Calculations on Mo3O8 (space group Cmmm) (gap: HSE06, wavelength: 285, period: 100, width: 30, height: 150) with r2SCAN, with independent particles yield a film n at 285 nm of 2.63 and an optical constant k of the film at 285 nm of 1.72.